First-principles data

We ran HISS on ordered SrMg₀.₅Cd₀.₅Al₄ (Immm, No. 71) and found that its density of electronic states g(E) within roughly 0.4 eV on either side of the Fermi level is 0.361 states/eV per atom and its formation energy referenced to the P6/mmm phases of SrMgAl₄ and SrCdAl₄ is 0.559 meV/atom.

We ran r2SCAN+D3(BJ) on TiSSe (P3m1) and found that its density of electronic states g(E) within roughly 0.4 eV on either side of the Fermi level is 0.397 states/eV per atom.

When Al₄As₃Ga₂N₃ (P3m1, No. 156) is calculated with HSE06, the density of electronic states g(E) within roughly 0.4 eV on either side of the Fermi level is 0.046 states/eV per atom.

We ran optPBE-vdW on MnPt (Pmma) and found that its density of electronic states g(E) within roughly 0.4 eV on either side of the Fermi level is 0.596 states/eV per atom and its largest local spin magnetic moment μ_spin is 3.547 μ_B. As measured, MnPt (ordered) has an ordered moment of 4.3 μB (for Mn, neutron diffraction).

We ran optB88-vdW on V10InGa (C2/m) and found that its density of electronic states g(E) within roughly 0.4 eV on either side of the Fermi level is 1.010 states/eV per atom.

When vanadium diselenide (VSe₂) (Pbca, No. 61) (cell parameters taken from HfSe₂) is calculated with r²SCAN, the density of electronic states g(E) within roughly 0.4 eV on either side of the Fermi level is 0.510 states/eV per atom, the spin polarization ratio near the Fermi energy is 74.02 % and the largest local spin magnetic moment μ_spin is 1.731 μ_B.

When LaSc₄ (I4/mmm, No. 139) is calculated with PBEsol, the density of electronic states g(E) within roughly 0.4 eV on either side of the Fermi level is 1.764 states/eV per atom, the G_Hill is 20.97 GPa, the Hill-averaged Young's modulus is 54.89 GPa, the elastic constant C11 is 85.43 GPa, the elastic constant C12 is 15.66 GPa and the elastic constant C13 is 42.88 GPa.

We ran HSE06 on CrMoTa₄Ti₄ (P1̄, No. 2) and found that its density of electronic states g(E) within roughly 0.4 eV on either side of the Fermi level is 0.862 states/eV per atom, its Γ-point frequency of the computational cell's topmost phonon branch is 288.1 cm⁻¹ and its formation energy referenced to the C2/m phases of Ti₂Ta₂Mo and Ti₂Ta₂Cr is 7.490 meV/atom.

When HfTiIr2 (Imma) is calculated with r2SCAN+SOC, the density of electronic states g(E) within roughly 0.4 eV on either side of the Fermi level is 0.583 states/eV per atom and the formation energy referenced to the Cmmm phases of TiIr and HfIr is 18.17 meV/atom.

When TiIn (Pmma) is calculated with PBEsol, the density of electronic states g(E) within roughly 0.4 eV on either side of the Fermi level is 1.097 states/eV per atom, the direction-averaged Drude plasma frequency is 3.416 eV and the (ρλ)_avg over directions is 12.98 10⁻¹⁶ Ω m².

We ran rev-vdW-DF2 on pyrite-type platinum diantimonide ((001) in-plane biaxial strain of -2.25%, no out-of-plane cell relaxation) and found that its density of electronic states g(E) within roughly 0.4 eV on either side of the Fermi level is 0.176 states/eV per atom, its ΔE vs. the undeformed cell is 21.31 meV/atom and its half-trace of the in-plane stress tensor (compression negative) is -6.966 GPa.

We ran LDA on LuO₄W (P2/c, No. 13) ((010) in-plane biaxial strain of +2.4%, no out-of-plane cell relaxation) and found that its density of electronic states g(E) within roughly 0.4 eV on either side of the Fermi level is 0.478 states/eV per atom.